Simulation summary

Within optB88-vdW, Al₃Rh₂Ru [P4/mmm] is found to have a mean density of states in a window of roughly ±0.4 eV centred on EF of 0.300 states/eV per atom.
Pd at the Ag position (Pd_Ag) in Ga₅InAg [P4/mmm] (1 in 8) was studied in BEEF-vdW, where its mean density of states in a window of roughly ±0.4 eV centred on EF equals 0.375 states/eV per atom.
Within hybrid DFT (HSE06), neutral Pt on the Ir site (Pt_Ir) in Al₅PtCo₂Ir₂ [C2/m] (30-atom cell) is found to have a mean density of states in a window of roughly ±0.4 eV centred on EF of 0.215 states/eV per atom.
Within HSE12, Ca3Pt3Ni2PdGe6 [F222] is found to have a mean density of states in a window of roughly ±0.4 eV centred on EF of 0.375 states/eV per atom.
Within TM, Sn at the Cr position (Sn_Cr) (site 1 of 2) in CrTiN₂ [P3̄m1] (1 in 12) (remark: not the ground state) is found to have a mean density of states in a window of roughly ±0.4 eV centred on EF of 0.350 states/eV per atom, a spin polarization near EF of 4.86 %, a total spin moment per cell of 28.4 Bohr magnetons and a largest local spin magnetic moment μ_spin of 2.759 Bohr magnetons.
A neutral Pd vacancy defect (Vac_Pd) (10-fold site) in BiPd₇As₂ [Fmmm] (30-atom cell) was studied in DFT (LDA), where its mean density of states in a window of roughly ±0.4 eV centred on EF equals 0.481 states/eV per atom.
Within BEEF-vdW, Au at the Ni position (Au_Ni) (site 6 of 6) in AlCu₇Ni₆ [Amm2] (8.33% Au) is found to have a mean density of states in a window of roughly ±0.4 eV centred on EF of 0.863 states/eV per atom, a total spin moment per cell of 0.003 Bohr magnetons and a largest local spin magnetic moment μ_spin of 0.001 Bohr magnetons.
Na at the Nb position (Na_Nb) (12-fold site) in Nb₅Te₄ [I4/m] (1 in 15) was studied in DFT (r2SCAN), where its mean density of states in a window of roughly ±0.4 eV centred on EF equals 0.624 states/eV per atom.
Within DFT (r2SCAN), Ta at the Ca position (Ta_Ca) (next to 6 Ge) in InCaGe [P6₃/mmc] (25% Ta) is found to have a mean density of states in a window of roughly ±0.4 eV centred on EF of 0.481 states/eV per atom.
ZnAg₆Au₅ [Immm] was studied in BEEF-vdW, where its mean density of states in a window of roughly ±0.4 eV centred on EF equals 0.268 states/eV per atom.
B2 PdAl [Pm-3m] was studied in DFT-PBEsol, where its mean density of states in a window of roughly ±0.4 eV centred on EF equals 0.320 states/eV per atom.
Within DFT-PBEsol, Pt at the Cu position (Pt_Cu) in CuNb₄Si [P4/mcc] (1 in 4) is found to have a mean density of states in a window of roughly ±0.4 eV centred on EF of 0.862 states/eV per atom.
Sb at the As position (Sb_As) (next to 1 As and 3 Re) in Re₃As₇ [Im3̄m] (1 in 28) was studied in hybrid DFT (HSE06), where its mean density of states in a window of roughly ±0.4 eV centred on EF equals 0.369 states/eV per atom.
Ti4NbC3N2 [R-3m] was studied in HSE03, where its mean density of states in a window of roughly ±0.4 eV centred on EF equals 0.251 states/eV per atom.
Within hybrid DFT (HSE06), Cu₃Ta₄ [P6/mmm] is found to have a mean density of states in a window of roughly ±0.4 eV centred on EF of 0.597 states/eV per atom, a polycrystalline shear modulus in the Voigt-Reuss-Hill approximation of 87.73 GPa, a Hill Young's modulus EH of 228.3 GPa, a C11 of 324.9 GPa, a C12 of 142.3 GPa and a C13 of 102.8 GPa.
Within DFT-PBEsol, WGeSi [Fmm2] is found to have a mean density of states in a window of roughly ±0.4 eV centred on EF of 0.200 states/eV per atom.
B at the C position (B_C) (next to 2 Hf and 4 Zr) in Zr₆HfC₂N₅ [Imm2] (1 in 4) was studied in DFT (r2SCAN), where its mean density of states in a window of roughly ±0.4 eV centred on EF equals 0.263 states/eV per atom.
A neutral Si vacancy (site 3 of 3) in Co2Ni2Si3Ge5 [Cm] (36-atom cell) was studied in DFT (r2SCAN), where its mean density of states in a window of roughly ±0.4 eV centred on EF equals 0.317 states/eV per atom.
Ag at the Ta position (Ag_Ta) in IrTaSi [Pnma] (12.5% Ag) was studied in hybrid DFT (HSE06), where its mean density of states in a window of roughly ±0.4 eV centred on EF equals 0.272 states/eV per atom.
Within DFT-PBEsol, Ag substituting for Ni (next to 4 Co and 8 Ni) in CoNi6Cu [P4/mmm] (1 in 24) is found to have a mean density of states in a window of roughly ±0.4 eV centred on EF of 1.271 states/eV per atom, a spin polarization near EF of -62.37 %, a total spin moment per cell of 20.11 Bohr magnetons and a largest local spin magnetic moment μ_spin of 1.771 Bohr magnetons.
Within r2SCAN+SOC, Hf₆O [R3̄] is found to have a mean density of states in a window of roughly ±0.4 eV centred on EF of 0.514 states/eV per atom.
Within DFT-PBEsol, Nb4Co3 [P6/mmm] is found to have a mean density of states in a window of roughly ±0.4 eV centred on EF of 1.086 states/eV per atom.
SnVNb₁₄ [P4/mmm] was studied in DFT-PBEsol, where its mean density of states in a window of roughly ±0.4 eV centred on EF equals 1.143 states/eV per atom.
Within DFT (r2SCAN), Cd at the Ag position (Cd_Ag) (site 3 of 7) in Al₃Ag₇ [Pm] (1 in 28) is found to have a mean density of states in a window of roughly ±0.4 eV centred on EF of 0.235 states/eV per atom.
Within DFT (LDA), neutral Ge on the Si site (Ge_Si) (site 5 of 5) in SnSi₅CGe₅ [Cm] (36-atom cell) is found to have a mean density of states in a window of roughly ±0.4 eV centred on EF of 0.090 states/eV per atom.
Within HISS, Ge at the Sb position (Ge_Sb) in Sc₂Y₂CSb₂ [I4/mmm] (1 in 10) is found to have a mean density of states in a window of roughly ±0.4 eV centred on EF of 0.585 states/eV per atom.
Within DFT-PBEsol, CdCo₃N [Pm3̄m] is found to have a mean density of states in a window of roughly ±0.4 eV centred on EF of 1.040 states/eV per atom, a spin polarization near EF of -40.66 % and a largest local spin magnetic moment μ_spin of 1.008 Bohr magnetons.
Sn at the Mg position (Sn_Mg) (next to 1 Mg, 3 Ru and 12 Zn) in Zn₈RuMg₃ [P3m1] (1 in 9) was studied in DFT-PBEsol, where its mean density of states in a window of roughly ±0.4 eV centred on EF equals 0.260 states/eV per atom.
Within LAK, HgInPd₁₀Se₂ [I4/mmm] is found to have a mean density of states in a window of roughly ±0.4 eV centred on EF of 0.320 states/eV per atom.
A neutral Ca vacancy (site 2 of 3) in Ca5AuZn4 [P4/mmm] (40-atom cell) was studied in hybrid DFT (HSE06), where its mean density of states in a window of roughly ±0.4 eV centred on EF equals 0.569 states/eV per atom.
Ga₅Zn₃ [R3̄m] was studied in DFT (r2SCAN) (remark: doubtful), where its mean density of states in a window of roughly ±0.4 eV centred on EF equals 0.311 states/eV per atom.
Within DFT-PBEsol, a neutral Pt vacancy in Pt2NiGe4 [R-3m] (28-atom cell) is found to have a mean density of states in a window of roughly ±0.4 eV centred on EF of 0.394 states/eV per atom.